When the reaction In(CH3)2* + H* → InCH3* + CH4(g) (elimination from an adsorbed fragment; the group's CH3 leaves with the other site's H) at two bonded surface atoms (In-H and N-In(CH3)2) on InN (101̄0) surface, otherwise clean (1.61 nm² cell) is calculated with r²SCAN+rVV10 (remark: the surface rearranged as it relaxed), the ΔZPE of the activation barrier, relative to the path's initial state is -0.06 eV.
We ran r²SCAN+rVV10 on the reaction SiCl4 → SiCl3* + Cl* (dissociative adsorption) on bare Pt(111) facet (1.07 nm² cell) (remark: its electronic state is in doubt) and found that its ΔE_ZPE of the intrinsic activation barrier (adsorbed state → TS) is 0.00 eV, its ZPE correction to the apparent activation barrier, measured from the separated reactants is -0.02 eV, its ZPE correction to the adsorption energy of the unreacted adsorbed state is -0.01 eV and its ZPE(product) − ZPE(separated reactants) is 0.00 eV.
We ran r²SCAN+rVV10 on the ligand transfer F* + SiBr4 → Br* + SiFBr3, which hands Br to a top Mg atom (originally bonded to 5 F) on MgF₂ (110) (1.58 nm² cell) and found that its change in zero-point energy from the adsorbed state to the transition state is -0.02 eV, its zero-point vibrational energy correction to the TS energy, with separated reactants as the zero of energy is -0.02 eV and its ZPE correction to the adsorption energy before reaction is 0 eV.
When the etch step (*Ge)SiHF2 + HF(g) + H2O(g) → *GeH + H2O(g) + SiHF3(g) (HF breaking the last Si-Ge back bond, with H2O as the proton's relay) on Ge(111) surface with each topmost Ge atom bonded to one H atom (1.25 nm² cell) is calculated with r²SCAN+rVV10 (remark: other bonds change too), the vibrational zero-point correction to ΔE‡ with respect to the pre-reaction adsorption complex is -0.09 eV, the change in zero-point energy from the separated reactants to the transition state is 0.07 eV and the vibrational zero-point energy of the separated products relative to that of the separated reactants is 0.02 eV.
We ran r²SCAN+rVV10 on the reaction N-AlMe(OiPr)* + NH2 → N-Al(OiPr)(CH2)* + NH3 (hydrogen abstraction by a radical; following N-H* + AlMe2(OiPr) → N-AlMe(OiPr)* + CH4; the grafted Al is bonded to one N and one NH2 of the surface) on (NH₂ + H)/AlN(101̄0) at a coverage of one NH₂ on each surface Al and one H on each surface N (0.93 nm² cell) and found that its ΔZPE‡ relative to the adsorbed pre-reaction complex is -0.12 eV and its ZPE correction to the pre-reaction adsorption energy is 0.10 eV.